* HfPdSi in P21/m, (010) surface, 3.9 Å film: DFT-r2SCAN mean distance to the nearest neighbour 2.512 Å, distance between the film's outermost nuclei 3.242 Å, shortest distance between two atoms 2.398 Å
* WRhPt in Imm2, (010) surface, 9.7 Å film: DFT-r2SCAN mean distance to the nearest neighbour 2.667 Å, distance between the film's outermost nuclei 7.802 Å, shortest distance between two atoms 2.609 Å
* (101) Sc5Ru4Pt surface in P4/mmm, no. 123, 12.5 Å thick layer: DFT-r2SCAN mean distance to the nearest neighbour 2.679 Å, distance between the film's outermost nuclei 11.81 Å, shortest distance between two atoms 2.608 Å
* (001) Ta2Cr surface in I4/mmm, no. 139, 14.5 Å thick layer: DFT-r2SCAN mean distance to the nearest neighbour 2.641 Å, distance between the film's outermost nuclei 12.57 Å, shortest distance between two atoms 2.592 Å
* (11-20) GaB3N3P surface in P3m1, no. 156, 7.2 Å thick layer: DFT-HSE06 mean distance to the nearest neighbour 1.588 Å, distance between the film's outermost nuclei 6.567 Å, shortest distance between two atoms 1.412 Å
* (100) Ag7Cu2 surface in C2/m, no. 12, 8.6 Å thick layer: DFT-r2SCAN mean distance to the nearest neighbour 2.698 Å, distance between the film's outermost nuclei 7.278 Å, shortest distance between two atoms 2.472 Å
* (10-10) Mg3La3PdIn2 surface in P-62m, no. 189, 13.2 Å thick layer: DFT-r2SCAN mean distance to the nearest neighbour 2.995 Å, distance between the film's outermost nuclei 11.74 Å, shortest distance between two atoms 2.912 Å
* FeCo4Ge, (100) film, about 15 Å thick (on the ordered crystal's own axes), with Ni for the outermost Co: DFT-PBEsol mean distance to the nearest neighbour 2.423 Å, height between the outermost atoms 13.50 Å, distance from a replaced site to the nearest atom of the rest of the film 2.386 Å
* NpSeO5 in P21/m, no. 11, isolated sheet, 2-layer stack: rVV10 (remark: doubtful: the run may have ended in a false, metastable or unconverged electronic or spin state) mean distance to the nearest neighbour 1.760 Å, height between the outermost atoms 8.717 Å, mean spacing of the layers 5.300 Å
* (11-20) La2PdAgGe2 surface in P-6m2, no. 187, 8.8 Å thick layer: DFT-r2SCAN mean distance to the nearest neighbour 2.698 Å, distance between the film's outermost nuclei 6.894 Å, shortest distance between two atoms 2.518 Å
* IrGa2 in P-62m, (10-10) surface, 12.3 Å film: DFT-r2SCAN mean distance to the nearest neighbour 2.532 Å, distance between the film's outermost nuclei 10.66 Å, shortest distance between two atoms 2.477 Å
* (100) rutile-type iridium oxide surface, 4.5 Å thick layer: DFT-PBEsol mean distance to the nearest neighbour 1.950 Å, distance between the film's outermost nuclei 4.056 Å, shortest distance between two atoms 1.948 Å